Simulation summary

[r²SCAN] TiIrGe (P-62c): electronic DOS in a window of about ±0.4 eV centered on the Fermi energy = 0.371 states/eV per atom
[HSE06] Sc3CoIn2 (P4/mmm): electronic DOS in a window of about ±0.4 eV centered on the Fermi energy = 0.297 states/eV per atom, spin polarization ratio near the Fermi energy = 11.12 %, largest on-site spin moment = 1.793 μB
[HSE06] Pd2Se3 (R-3c): electronic DOS in a window of about ±0.4 eV centered on the Fermi energy = 0.425 states/eV per atom
[r2SCAN+SOC] MgZnSn (Cmc21) (remark: doubtful): electronic DOS in a window of about ±0.4 eV centered on the Fermi energy = 0.212 states/eV per atom
[HSE06] Ta2MoN3 (P-6m2), P substituting for N (next to 6 Ta), 1 in 12: electronic DOS in a window of about ±0.4 eV centered on the Fermi energy = 0.243 states/eV per atom
[HSE06] PdCu6 (R-3m): electronic DOS in a window of about ±0.4 eV centered on the Fermi energy = 0.228 states/eV per atom
[LDA] Zr6MnIn2 (P-62m), neutral In vacancy, 27-atom cell: electronic DOS in a window of about ±0.4 eV centered on the Fermi energy = 1.216 states/eV per atom
[r²SCAN] CaLaN4 (C2), Cd(Ca), 1 out of 4: electronic DOS in a window of about ±0.4 eV centered on the Fermi energy = 0.487 states/eV per atom